Simulation summary

Compound & Case & Functional & Remark & ΔV (electrostatic potential averaged over atomic sites, layer 2 − layer 1, counted from the bottom) [mV] & Δne transferred upwards from layer 1 to layer 2 [×10¹² cm⁻²] & ΔV (electrostatic potential averaged over atomic sites, layer 3 − layer 2, counted from the bottom) [mV] & Δne transferred upwards from layer 2 to layer 3 [×10¹² cm⁻²] & ΔV (electrostatic potential averaged over atomic sites, layer 4 − layer 3, counted from the bottom) [mV] & Δne transferred upwards from layer 3 to layer 4 [×10¹² cm⁻²] \\
\hline
a 6-layer stack of MoS2 in AbA BcB AbA CaC AbA BcB stacking & sites lettered from the bottom, anions in capitals & r2SCAN+rVV10 & not checked against measurements & -45.5 & 1.69 & 55.2 & -1.77 & 55.5 & -1.79 \\